Calculated properties

Calculations on GaAl$_2$P$_3$(11$\bar{2}$0) in P3m1 (thickness t = 5.8 Å) with HSE06@PBE yield a theoretical energy band gap of 1.16 eV.